Simulation summary

Compound, Space group, System, Method, Electron work function [eV]
Rh₃YC, "Pm3̄m, #221", (111) surface, DFT (r2SCAN), 4.45
Pd₂PrSi₂, "I4/mmm, #139", (112) surface, DFT (r2SCAN), 4.05
CuZrGe, "Pnma, #62", (101) surface, DFT (r2SCAN), 4.45
Ru₃TaC, "Pm3̄m, #221", (111) surface, DFT (PBEsol), 5.13
tin triphosphide (SnP₃), "R3̄m, #166", (0001) surface, DFT (r2SCAN), 4.68
Ni₂PrSi₂, "I4/mmm, #139", "(112) surface, spin polarization neglected", DFT (r2SCAN), 4.00
NiWB₂, "P2₁/m, #11", "(001) surface, spin polarization neglected", DFT (r2SCAN), 4.99
CuLa₃Ge₂, "Pnma, #62", (100) surface, DFT (r2SCAN), 3.00
Nb6SnBi, Pm-3, (211) surface, DFT (PBEsol), 3.94
Nb12AlGe2Sb, Fm-3, (211) surface, DFT (PBEsol), 3.90